Computed values

| Compound | Symmetry | Case | Method | Remark | Result |
|---|---|---|---|---|---|
| Zr3N2 | R-3m | +2.4% uniaxial strain along [1-100] | PET-MAD-S 1.6 (machine-learned potential) | - | volume 15 Å³/atom |
| Al₄SiGe₃P₄ | Cm, monoclinic | -1% biaxial strain in the (001) plane | DFT (r2SCAN) | without LO-TO splitting | top optical phonon 451 cm-1 |